Computed values

Ga7AlAs8 (No. 216), Al-site vanadium, atomically ordered alloy by DFT-HSE06 → nearest-neighbor V-As distance (charge state -1) 2.49 Å, displacement of V from the lattice site in charge state -1 0.12 Å